Ga2BP3 (space group P3m1) by DFT-PBEsol (remark: without LO-TO splitting) => highest zone-center phonon frequency 718 cm⁻¹
Al2In2NAs3 (space group P-4m2) by PET-OMat-S (machine-learned potential) (remark: without LO-TO splitting) => highest zone-center phonon frequency 411 cm⁻¹